## β-Ga2O3 (C2/m), Be on Ga's site next to F on O's site, charge 0, on the Ga site with 4 O at 1.84 to 1.87 Å and the O site with 3 Ga at 1.84 to 1.94 Å, atom: Be with 3 O at 1.57 to 1.61 Å, part of the defect
r2SCAN results
Bader charge of Be (ground state): 1.74 e